First-principles data

Task: estimate the PBEsol on HSE06 geometries result for an O vacancy (charge 0; 2.5 Å into the amorphous SiO2 from the interface; nearest its centre are Si at 1.2 Å, Si at 1.3 Å and O at 2.3 Å) in a stack of SiO2 on Si(001) (model 2) (remark: atoms' shifts narrowly missed their lab check; one small model of the interface).
Answer: defect-induced initial-state ΔEB(O 1s) for one atom at a distance of 3.5 Å from the defect center -0.03 eV, defect-induced initial-state ΔEB(Si 2p) for one atom at a distance of 3.6 Å from the defect center 0.07 eV, mean initial-state O 1s core-electron binding energy shift (ΔCEBE) induced by the defect on 2 atoms lying 3.6 Å from its centre -0.06 eV, defect-induced Si 2p XPS binding energy shift in the initial-state approximation for the one atom of the lower-valued of 2 types located 3.7 Å from the center of the defect 0.00 eV, defect-induced Si 2p XPS binding energy shift in the initial-state approximation for the one atom of the higher-valued of 2 types located 3.7 Å from the center of the defect 0.09 eV and mean initial-state Si 2p core-electron binding energy shift (ΔCEBE) induced by the defect on 2 atoms lying 4.0 Å from its centre 0.07 eV

Task: estimate the r2SCAN result for charge-compensated Sb-doped tetragonal ZrO2 (P42/nmc) with Sb on 12.5% of cation sites and vacancies on 3.12% of O sites (0 GPa, Zr28Sb4O62 quasirandom supercell, single configuration) (remark: not checked against measurements; the tetragonal cell is distorted, and is tetragonal only on average).
Answer: calculated VBM–CBM gap (counting any defect levels) 3.05 eV